Computed values

ZrSc5Y2 [Pbam, #55] | DFT-r2SCAN | maximum local spin magnetic moment μ_spin within a sphere 0.35 μB | energy by which the best altermagnetic configuration is favored over the best non-altermagnetic one -0.3 meV per magnetic atom
HfTi2AuN [P4/mmm] | DFT-r2SCAN | maximum local spin magnetic moment μ_spin within a sphere 0.38 μB | energy by which the best altermagnetic configuration is favored over the best non-altermagnetic one -36 meV per magnetic atom